Relaxed structures from a DFT study of B on Ga's site at the Ga core of the 30° Shockley partial in GaAs (F-43m)

They can include metastable forms and reference structures, such as a clean host or a free molecule. Learned potentials proposed many of the starting structures, and made any amorphous part.

The defect in the perfect supercell (As288BGa287, charge +2), relaxed in r2SCAN:
576
Lattice="20.8284 -19.6372 0 20.8284 19.6372 0 0 0 16.0337" pbc="T T T"
As 20.829 -17.182 -0.001
Ga 23.143 -16.363 -0.001
As 16.202 -13.916 -0.001
As 23.149 -13.905 -0.001
Ga 18.515 -13.095 0
Ga 25.464 -13.086 -0.001
As 11.572 -10.64 0
As 18.518 -10.638 0
Ga 13.887 -9.822 0.001
Ga 20.832 -9.819 0.001
As 13.887 -7.364 0
As 20.837 -7.361 0
Ga 9.254 -6.548 0.001
Ga 16.202 -6.547 0.001
Ga 23.154 -6.546 0.001
As 9.255 -4.091 0
As 16.2 -4.089 0
As 23.146 -4.089 0.001
As 30.089 -4.091 0.001
As 37.025 -4.091 0.001
Ga 4.625 -3.274 0.001
Ga 11.57 -3.274 0.001
Ga 18.514 -3.271 0.002
Ga 25.46 -3.273 0.002
As 4.627 -0.817 -0.001
As 11.57 -0.816 -0.001
As 18.513 -0.813 0.001
As 25.458 -0.817 0.002
As 39.339 -0.82 0
Ga 6.941 0.001 0
Ga 13.884 0.001 0.001
Ga 20.827 0.002 0.003
Ga 27.773 -0.003 0.002
As 6.943 2.459 -0.001
As 13.884 2.459 0
As 20.827 2.459 0.002
As 27.773 2.453 0.001
Ga 9.256 3.277 -0.001
Ga 16.196 3.28 0.003
Ga 23.141 3.273 0.003
Ga 30.09 3.261 0.001
Ga 37.026 3.263 0
As 9.258 5.735 0
As 16.195 5.738 0.001
As 23.14 5.73 0.002
As 30.088 5.72 0.001
Ga 11.57 6.549 0
Ga 18.51 6.55 0.001
Ga 25.455 6.544 0.002
Ga 32.401 6.54 0.001
As 11.571 9.005 0.001
As 18.508 9.006 0.001
As 25.454 9.001 0.001
Ga 20.822 9.819 0.001
Ga 27.77 9.815 0.002
As 20.818 12.275 0.001
As 27.767 12.272 0.001
Ga 23.134 13.091 0.002
As 23.139 15.547 0
Ga 18.51 16.363 0
Ga 20.825 19.636 -0.001
Ga 33.549 -6.541 1.931
Ga 19.672 -16.365 2.005
As 19.676 -13.908 2.004
As 26.615 -13.907 2.004
Ga 15.044 -13.097 2.004
Ga 21.99 -13.09 2.004
As 15.046 -10.639 2.004
As 21.994 -10.633 2.003
As 28.931 -10.634 2.004
Ga 17.36 -9.821 2.005
Ga 24.31 -9.816 2.002
As 10.413 -7.365 2.005
As 17.362 -7.363 2.004
As 24.328 -7.36 1.996
As 31.245 -7.362 2.006
Ga 12.728 -6.548 2.006
Ga 19.677 -6.545 2.005
Ga 26.651 -6.546 1.988
As 5.783 -4.091 2.004
As 12.728 -4.09 2.004
As 19.673 -4.087 2.006
As 26.621 -4.091 2.003
As 33.558 -4.092 2.006
Ga 8.097 -3.274 2.005
Ga 15.042 -3.273 2.006
Ga 21.987 -3.272 2.006
Ga 28.932 -3.276 2.007
Ga 35.87 -3.275 2.006
As 1.153 -0.819 2.003
As 8.098 -0.816 2.003
As 15.042 -0.815 2.005
As 21.986 -0.815 2.006
As 28.933 -0.822 2.003
As 35.871 -0.82 2.004
Ga 3.467 -0.001 2.004
Ga 10.412 0.002 2.004
Ga 17.355 0.005 2.007
Ga 24.3 0 2.007
Ga 31.256 -0.035 1.989
Ga 38.184 -0.002 2.006
As 31.251 2.43 1.997
As 3.471 2.456 2.003
As 10.413 2.46 2.003
As 17.354 2.463 2.006
As 24.299 2.457 2.006
As 38.187 2.454 2.004
Ga 5.784 3.273 2.005
Ga 12.727 3.278 2.005
Ga 19.668 3.276 2.007
Ga 26.614 3.271 2.006
Ga 33.559 3.262 2.003
As 12.725 5.736 2.004
As 19.667 5.733 2.006
As 26.614 5.727 2.006
As 33.559 5.72 2.003
Ga 8.1 6.548 2.006
Ga 21.982 6.547 2.007
Ga 28.93 6.539 2.006
Ga 15.027 6.583 1.989
As 21.98 9.004 2.006
As 28.928 8.997 2.005
As 15.015 9.052 1.971
Ga 10.415 9.82 2.006
Ga 17.339 9.83 1.999
Ga 24.295 9.817 2.006
Ga 31.242 9.815 2.005
As 17.299 12.283 1.97
As 24.292 12.274 2.006
Ga 19.63 13.091 1.988
Ga 26.608 13.088 2.006
As 19.663 15.547 2.003
Ga 21.979 16.361 2.004
As 20.829 -17.181 4.008
Ga 23.142 -16.365 4.009
As 16.204 -13.91 4.008
As 23.145 -13.908 4.008
Ga 18.517 -13.092 4.009
Ga 25.458 -13.091 4.009
As 11.574 -10.64 4.008
As 18.52 -10.635 4.008
As 25.461 -10.635 4.009
Ga 13.888 -9.822 4.009
Ga 20.835 -9.818 4.008
Ga 27.774 -9.819 4.01
As 13.889 -7.364 4.009
As 20.842 -7.361 4.006
As 27.779 -7.363 4.009
Ga 9.253 -6.549 4.01
Ga 16.204 -6.547 4.011
Ga 23.16 -6.546 4.004
Ga 30.09 -6.545 4.012
As 9.255 -4.091 4.008
As 16.201 -4.089 4.009
As 23.148 -4.089 4.008
As 30.088 -4.091 4.011
As 37.025 -4.09 4.009
Ga 4.623 -3.276 4.008
Ga 11.569 -3.273 4.009
Ga 18.515 -3.269 4.011
Ga 25.461 -3.275 4.01
Ga 32.401 -3.278 4.012
As 4.625 -0.818 4.007
As 11.57 -0.815 4.008
As 18.513 -0.811 4.011
As 25.461 -0.819 4.009
As 32.404 -0.824 4.01
As 39.342 -0.817 4.009
Ga -0.002 -0.001 4.009
Ga 6.939 -0.001 4.008
Ga 13.883 0.003 4.009
Ga 20.828 0.002 4.012
Ga 27.776 -0.003 4.01
Ga 34.716 -0.004 4.01
As 6.941 2.456 4.008
As 13.883 2.461 4.008
As 20.826 2.46 4.011
As 27.774 2.453 4.009
As 34.717 2.453 4.009
Ga 9.255 3.273 4.009
Ga 16.192 3.292 4.005
Ga 23.141 3.274 4.012
Ga 30.092 3.257 4.004
Ga 37.03 3.271 4.009
As 9.256 5.73 4.009
As 23.139 5.731 4.011
As 30.09 5.717 4.006
As 16.185 5.755 3.998
Ga 11.568 6.549 4.01
Ga 25.455 6.544 4.011
Ga 32.402 6.539 4.008
Ga 18.504 6.555 4.007
As 11.57 9.005 4.009
As 18.499 9.012 4.004
As 25.452 9.001 4.01
Ga 13.88 9.832 4.003
Ga 20.815 9.822 4.007
Ga 27.769 9.813 4.011
As 13.871 12.285 3.972
As 20.798 12.278 3.998
As 27.765 12.271 4.011
Ga 16.185 13.091 4.003
Ga 23.12 13.089 4.004
As 23.136 15.546 4.008
Ga 18.509 16.364 4.01
Ga 19.672 -16.365 6.014
As 19.674 -13.908 6.013
As 26.614 -13.909 6.013
Ga 15.046 -13.094 6.014
Ga 21.987 -13.091 6.013
As 15.047 -10.636 6.013
As 21.99 -10.634 6.013
As 28.929 -10.636 6.014
Ga 17.362 -9.819 6.014
Ga 24.304 -9.819 6.014
As 10.414 -7.366 6.012
As 17.367 -7.362 6.013
As 24.308 -7.362 6.014
As 31.245 -7.364 6.015
Ga 12.729 -6.548 6.013
Ga 19.684 -6.545 6.014
Ga 26.62 -6.546 6.015
Ga 33.556 -6.546 6.016
As 5.78 -4.092 6.012
As 12.728 -4.09 6.012
As 19.675 -4.088 6.014
As 26.618 -4.09 6.015
As 33.559 -4.092 6.015
Ga 8.095 -3.275 6.013
Ga 15.042 -3.271 6.014
Ga 21.989 -3.273 6.015
Ga 28.93 -3.274 6.016
Ga 35.872 -3.273 6.015
As 1.155 -0.817 6.013
As 8.097 -0.818 6.012
As 15.041 -0.813 6.013
As 21.988 -0.816 6.014
As 28.931 -0.819 6.015
As 35.873 -0.818 6.014
Ga 3.469 -0.001 6.013
Ga 10.411 0 6.013
Ga 17.352 0.013 6.014
Ga 24.303 -0.002 6.015
Ga 31.246 -0.005 6.016
Ga 38.185 0 6.014
As 31.247 2.45 6.014
As 3.471 2.455 6.012
As 10.412 2.457 6.012
As 17.348 2.474 6.013
As 24.302 2.455 6.014
As 38.187 2.456 6.013
Ga 5.784 3.272 6.013
Ga 12.725 3.276 6.014
Ga 19.665 3.281 6.014
Ga 26.617 3.269 6.015
Ga 33.56 3.269 6.015
As 12.725 5.733 6.013
As 19.661 5.738 6.013
As 26.615 5.726 6.014
As 33.561 5.725 6.013
Ga 8.099 6.545 6.014
Ga 21.977 6.55 6.014
Ga 28.933 6.534 6.015
Ga 15.035 6.559 6.014
As 15.032 9.017 6.014
As 21.973 9.007 6.013
As 28.93 8.993 6.013
Ga 10.413 9.817 6.015
Ga 17.347 9.824 6.014
Ga 24.29 9.818 6.014
Ga 31.243 9.813 6.014
As 17.339 12.279 6.014
As 24.279 12.275 6.013
Ga 19.654 13.091 6.014
Ga 26.599 13.088 6.013
As 19.666 15.548 6.013
Ga 21.979 16.363 6.013
As 20.829 -17.181 8.017
Ga 23.142 -16.365 8.018
As 16.204 -13.91 8.018
As 23.145 -13.908 8.017
Ga 18.517 -13.092 8.019
Ga 25.458 -13.091 8.018
As 11.574 -10.64 8.017
As 18.52 -10.635 8.018
As 25.461 -10.635 8.018
Ga 13.888 -9.822 8.018
Ga 20.835 -9.818 8.02
Ga 27.774 -9.819 8.02
As 13.889 -7.364 8.017
As 20.842 -7.361 8.021
As 27.779 -7.363 8.02
Ga 9.253 -6.549 8.016
Ga 16.204 -6.546 8.018
Ga 23.16 -6.546 8.027
Ga 30.089 -6.545 8.019
As 9.255 -4.091 8.016
As 16.201 -4.089 8.017
As 23.148 -4.089 8.02
As 30.088 -4.091 8.019
As 37.025 -4.09 8.019
Ga 4.623 -3.276 8.018
Ga 11.569 -3.273 8.017
Ga 18.515 -3.269 8.018
Ga 25.461 -3.276 8.022
Ga 32.401 -3.277 8.02
As 4.625 -0.819 8.017
As 11.57 -0.815 8.017
As 18.512 -0.811 8.015
As 25.461 -0.819 8.02
As 32.404 -0.823 8.02
As 39.342 -0.817 8.018
Ga -0.002 -0.001 8.018
Ga 6.939 -0.001 8.018
Ga 13.883 0.003 8.018
Ga 20.828 0.002 8.018
Ga 27.776 -0.003 8.022
Ga 34.716 -0.004 8.02
As 6.941 2.456 8.017
As 13.883 2.461 8.018
As 20.826 2.46 8.016
As 27.774 2.453 8.02
As 34.717 2.453 8.019
Ga 9.255 3.273 8.018
Ga 16.192 3.292 8.023
Ga 23.141 3.274 8.018
Ga 30.093 3.256 8.027
Ga 37.03 3.271 8.019
As 9.256 5.73 8.017
As 23.139 5.731 8.016
As 30.09 5.716 8.021
As 16.185 5.754 8.028
Ga 11.568 6.549 8.018
Ga 25.455 6.544 8.018
Ga 32.402 6.539 8.02
Ga 18.504 6.555 8.021
As 11.57 9.004 8.019
As 18.499 9.012 8.023
As 25.452 9.001 8.016
Ga 13.88 9.831 8.026
Ga 20.815 9.822 8.021
Ga 27.769 9.813 8.017
As 20.798 12.278 8.029
As 27.765 12.271 8.014
Ga 16.185 13.091 8.026
Ga 23.12 13.089 8.023
As 23.136 15.546 8.017
Ga 18.509 16.364 8.018
As 13.871 12.285 8.059
Ga 19.672 -16.365 10.023
As 19.676 -13.908 10.022
As 26.615 -13.907 10.022
Ga 15.044 -13.097 10.024
Ga 21.99 -13.09 10.023
As 15.046 -10.639 10.022
As 21.994 -10.633 10.023
As 28.931 -10.634 10.023
Ga 17.36 -9.821 10.023
Ga 24.309 -9.816 10.026
As 10.413 -7.365 10.02
As 17.362 -7.363 10.022
As 24.328 -7.36 10.032
As 31.245 -7.362 10.023
Ga 12.728 -6.548 10.021
Ga 19.677 -6.545 10.023
Ga 26.652 -6.546 10.042
As 5.783 -4.091 10.021
As 12.728 -4.09 10.02
As 19.673 -4.087 10.021
As 26.621 -4.091 10.026
As 33.558 -4.091 10.024
Ga 8.097 -3.274 10.021
Ga 15.042 -3.273 10.022
Ga 21.987 -3.272 10.024
Ga 28.932 -3.276 10.025
Ga 35.87 -3.275 10.024
As 1.153 -0.819 10.022
As 8.098 -0.816 10.021
As 15.042 -0.815 10.021
As 21.986 -0.815 10.022
As 28.933 -0.822 10.027
As 35.872 -0.82 10.024
Ga 3.467 -0.001 10.022
Ga 10.412 0.002 10.022
Ga 17.355 0.005 10.021
Ga 24.3 0 10.023
Ga 31.256 -0.036 10.043
Ga 38.184 -0.002 10.022
As 31.251 2.429 10.032
As 3.47 2.456 10.021
As 10.413 2.46 10.022
As 17.353 2.463 10.02
As 24.299 2.457 10.022
As 38.187 2.454 10.023
Ga 5.784 3.273 10.022
Ga 12.727 3.278 10.023
Ga 19.668 3.276 10.022
Ga 26.614 3.271 10.024
Ga 33.559 3.262 10.027
As 12.725 5.736 10.023
As 19.667 5.733 10.021
As 26.614 5.727 10.021
As 33.559 5.72 10.023
Ga 8.1 6.548 10.022
Ga 21.981 6.547 10.022
Ga 28.93 6.539 10.023
Ga 15.027 6.582 10.039
As 21.98 9.004 10.021
As 28.928 8.997 10.021
Ga 10.414 9.82 10.024
Ga 17.34 9.829 10.03
Ga 24.295 9.817 10.022
Ga 31.242 9.815 10.022
As 24.292 12.274 10.02
Ga 19.63 13.091 10.04
Ga 26.608 13.088 10.021
As 19.663 15.547 10.023
Ga 21.979 16.361 10.023
Ga 33.548 -6.54 10.101
As 15.015 9.052 10.057
As 17.299 12.283 10.058
As 20.829 -17.182 12.026
Ga 23.143 -16.363 12.027
As 16.202 -13.916 12.027
As 23.149 -13.906 12.027
Ga 18.515 -13.095 12.027
Ga 25.463 -13.086 12.028
As 11.572 -10.64 12.025
As 18.518 -10.638 12.026
As 25.471 -10.629 12.029
Ga 13.887 -9.822 12.027
Ga 20.832 -9.819 12.027
Ga 27.787 -9.81 12.033
As 13.887 -7.364 12.025
As 20.837 -7.361 12.027
Ga 9.254 -6.549 12.025
Ga 16.202 -6.547 12.027
Ga 23.154 -6.546 12.029
As 9.255 -4.091 12.025
As 16.2 -4.089 12.025
As 23.146 -4.089 12.027
As 30.089 -4.091 12.029
As 37.026 -4.09 12.027
Ga 4.625 -3.274 12.026
Ga 11.57 -3.274 12.025
Ga 18.514 -3.271 12.027
Ga 25.46 -3.273 12.03
As 4.627 -0.817 12.025
As 11.57 -0.816 12.025
As 18.512 -0.813 12.025
As 25.458 -0.817 12.027
As 39.339 -0.82 12.026
Ga 6.941 0.001 12.026
Ga 13.884 0.001 12.026
Ga 20.827 0.002 12.027
Ga 27.773 -0.003 12.03
Ga 34.711 -0.019 12.034
As 34.714 2.44 12.029
As 6.943 2.459 12.025
As 13.884 2.459 12.025
As 20.827 2.459 12.026
As 27.773 2.453 12.027
Ga 9.256 3.277 12.027
Ga 16.196 3.28 12.025
Ga 23.141 3.273 12.027
Ga 30.09 3.261 12.029
Ga 37.026 3.263 12.029
As 9.258 5.735 12.026
As 16.195 5.738 12.026
As 23.14 5.73 12.025
As 30.088 5.72 12.027
Ga 11.57 6.549 12.028
Ga 18.51 6.55 12.027
Ga 25.455 6.544 12.027
Ga 32.401 6.54 12.027
As 11.571 9.005 12.027
As 18.508 9.006 12.026
As 25.454 9.001 12.025
Ga 20.822 9.819 12.027
Ga 27.77 9.815 12.026
As 20.818 12.275 12.026
As 27.767 12.272 12.025
Ga 23.134 13.091 12.025
As 23.139 15.547 12.025
Ga 18.511 16.363 12.028
Ga 20.825 19.636 12.028
As 27.834 -7.356 12.051
Ga 30.168 -6.54 12.065
Ga 32.422 -3.353 12.065
As 32.415 -0.878 12.051
Ga 13.854 9.887 12.077
Ga 16.124 13.098 12.078
As 13.75 12.371 12.256
Ga 19.662 -16.377 14.031
As 19.67 -13.917 14.03
As 26.633 -13.888 14.03
Ga 15.044 -13.096 14.031
Ga 21.985 -13.095 14.03
As 15.045 -10.639 14.03
As 21.991 -10.637 14.03
As 28.975 -10.589 14.031
Ga 17.359 -9.82 14.031
Ga 24.306 -9.818 14.031
Ga 31.301 -9.752 14.032
As 10.413 -7.365 14.029
As 17.361 -7.363 14.03
As 24.316 -7.362 14.031
As 31.511 -7.268 14.032
Ga 12.728 -6.548 14.03
Ga 19.677 -6.545 14.031
Ga 26.634 -6.548 14.032
B 33.553 -6.546 14.034
As 33.557 -4.375 14.032
As 5.783 -4.091 14.029
As 12.728 -4.09 14.029
As 19.673 -4.088 14.03
As 26.618 -4.091 14.032
Ga 35.827 -3.353 14.032
Ga 8.097 -3.274 14.03
Ga 15.042 -3.273 14.031
Ga 21.987 -3.272 14.032
Ga 28.931 -3.276 14.033
As 35.844 -0.877 14.031
As 1.158 -0.814 14.029
As 8.098 -0.817 14.029
As 15.042 -0.815 14.03
As 21.985 -0.815 14.031
As 28.931 -0.82 14.032
Ga 3.472 0.005 14.03
Ga 10.412 0 14.03
Ga 17.354 0.005 14.031
Ga 24.299 0 14.032
Ga 31.251 -0.019 14.033
Ga 38.161 -0.034 14.031
As 31.248 2.439 14.031
As 38.175 2.431 14.03
As 3.478 2.464 14.029
As 10.413 2.457 14.029
As 17.353 2.463 14.03
As 24.299 2.457 14.031
Ga 5.793 3.287 14.03
Ga 12.726 3.275 14.031
Ga 19.669 3.275 14.031
Ga 26.614 3.27 14.032
Ga 33.558 3.264 14.031
As 12.727 5.731 14.03
As 19.668 5.732 14.03
As 26.614 5.727 14.03
As 33.559 5.722 14.03
Ga 21.983 6.546 14.031
Ga 28.93 6.539 14.031
Ga 8.122 6.579 14.031
Ga 15.038 6.55 14.031
As 15.039 9.007 14.031
As 21.981 9.003 14.03
As 28.928 8.997 14.03
Ga 17.351 9.821 14.031
Ga 24.296 9.817 14.031
Ga 31.242 9.815 14.03
As 17.352 12.276 14.031
As 24.292 12.274 14.03
Ga 19.665 13.093 14.031
Ga 26.608 13.089 14.03
As 19.67 15.549 14.03
Ga 21.983 16.366 14.03
As 13.749 12.37 15.807
As 25.471 -10.629 16.031
Ga 27.787 -9.81 16.03
As 27.833 -7.356 16.012
Ga 30.167 -6.54 16
Ga 32.422 -3.352 16
As 32.415 -0.877 16.013
Ga 34.711 -0.019 16.03
As 34.714 2.44 16.032
Ga 13.854 9.887 15.986
Ga 16.124 13.098 15.985
